## amorphous InGaZnO$_{4}$, Zn atom (bonded to 4 O and 1 H; to 4 O without the defect; 2.12 Å from the defect) at interstitial H (charge -1; as H on metal; nearest metals In at 1.9 Å, Zn at 2.1 Å, Ga at 2.1 Å, Zn at 2.3 Å and In at 3.1 Å)
HSE06 on r2SCAN geometries results
remark: such values missed their lab check; a learned potential made the glass; usually not the lowest form at this charge
quadrupole coupling C_Q of ⁶⁷Zn: 20.0 MHz